First-principles data

marcasite FeTe2 (space group #58), Co substitutional on Fe (CoFe), 25% Co substitution
functional: DFT-PBEsol
remark: doubtful
electronic density of states near the Fermi level (within about 0.4 eV): 0.472 states/eV per atom

MgIn (space group #38)
functional: SCAN
electronic density of states near the Fermi level (within about 0.4 eV): 0.414 states/eV per atom

Si2CGe (space group P3m1), neutral Ge vacancy (site 2 of 3), 36-atom cell
functional: GFN1-xTB (tight binding)
electronic density of states near the Fermi level (within about 0.4 eV): 0.159 states/eV per atom

TaWS4 (space group P-6m2)
functional: rev-vdW-DF2
electronic density of states near the Fermi level (within about 0.4 eV): 0.335 states/eV per atom

orthorhombic CoTe2, Ni substitutional on Co (NiCo), 25% Ni substitution
functional: LAK
electronic density of states near the Fermi level (within about 0.4 eV): 0.317 states/eV per atom
spin polarization P close to the Fermi level: 79.03 %
cell spin magnetic moment: 5.002 μ_B
maximum local spin moment: 1.495 μ_B

NbWS4 (space group #51), neutral antisite W on the Nb sublattice (WNb), cell size N_atoms = 24
functional: PBE+D3(BJ)
remark: doubtful
electronic density of states near the Fermi level (within about 0.4 eV): 0.339 states/eV per atom

cubic Laves phase HfZn2
functional: DFT (LDA)
remark: doubtful
electronic density of states near the Fermi level (within about 0.4 eV): 0.911 states/eV per atom

Ag3Ga (space group #221), Si substitutional on Ga (SiGa), 1-in-8 replacement
functional: r2SCAN+D4
remark: doubtful
electronic density of states near the Fermi level (within about 0.4 eV): 0.329 states/eV per atom

Co9S8 (space group #225)
functional: DFT-PBEsol
electronic density of states near the Fermi level (within about 0.4 eV): 0.396 states/eV per atom

ordered W0.75Mo0.25Te2 (space group #6)
functional: rev-vdW-DF2
electronic density of states near the Fermi level (within about 0.4 eV): 0.289 states/eV per atom

W2MoC3 (space group #187)
functional: DFT-PBEsol
electronic density of states near the Fermi level (within about 0.4 eV): 0.183 states/eV per atom

GaAlNP (space group Pmm2)
functional: DFT (LDA)
remark: doubtful
electronic density of states near the Fermi level (within about 0.4 eV): 0.049 states/eV per atom

WAl5 (space group P6322), neutral W vacancy, 36-atom cell
functional: DFT-PBEsol
electronic density of states near the Fermi level (within about 0.4 eV): 0.269 states/eV per atom

AcN (space group #186), O substitutional on N (ON), 1-in-24 replacement
functional: DFT (r2SCAN)
remark: doubtful
electronic density of states near the Fermi level (within about 0.4 eV): 0.052 states/eV per atom

Co2FeSi (space group Fm-3m)
functional: DFT (LDA)
remark: doubtful
electronic density of states near the Fermi level (within about 0.4 eV): 0.666 states/eV per atom
spin polarization P close to the Fermi level: -42.46 %

Ge4Si3C (space group #156), Ga substitutional on Ge (GaGe) (site 3 of 4), 1-in-16 replacement
functional: GFN1-xTB (tight binding)
remark: doubtful: the cells may differ in a second way, such as a distortion that only some of them made, so their differences needn't come from the stated change
electronic density of states near the Fermi level (within about 0.4 eV): 0.208 states/eV per atom

MgMn6Sn3Ge3 (space group #187)
functional: DFT (LDA)
electronic density of states near the Fermi level (within about 0.4 eV): 0.709 states/eV per atom
spin polarization P close to the Fermi level: -6.14 %
maximum local spin moment: 2.198 μ_B

ordered Sn0.3125Ge0.6875 (space group #25), Sb substitutional on Sn (SbSn) (site 1 of 3), 1-in-10 replacement
functional: r2SCAN+SOC
electronic density of states near the Fermi level (within about 0.4 eV): 0.117 states/eV per atom

ordered W0.6Mo0.4N (space group #8), Ta substitutional on W (TaW) (site 3 of 3), 11.1% Ta substitution
functional: DFT (r2SCAN)
electronic density of states near the Fermi level (within about 0.4 eV): 0.494 states/eV per atom

HfTi2N3 (space group P-3m1), Nb substituting for Hf, 1 in 4
functional: RPBE
electronic density of states near the Fermi level (within about 0.4 eV): 0.388 states/eV per atom

ordered PdGe0.5Si0.5 (space group #31), In substitutional on Ge (InGe), 12.5% In substitution
functional: DFT-PBEsol
electronic density of states near the Fermi level (within about 0.4 eV): 0.268 states/eV per atom

CoB (space group #62), Fe substitutional on Co (FeCo), 6.25% Fe substitution
functional: DFT-PBE
remark: doubtful
electronic density of states near the Fermi level (within about 0.4 eV): 0.380 states/eV per atom

NbWMo2S8 (space group #25), As substitutional on S (AsS) (next to 1 Mo and 2 Nb), 1-in-16 replacement
functional: r2SCAN+rVV10
electronic density of states near the Fermi level (within about 0.4 eV): 0.294 states/eV per atom

WC-type NbN (space group P-6m2), neutral Nb vacancy, 36-atom cell
functional: DFT (r2SCAN)
electronic density of states near the Fermi level (within about 0.4 eV): 0.195 states/eV per atom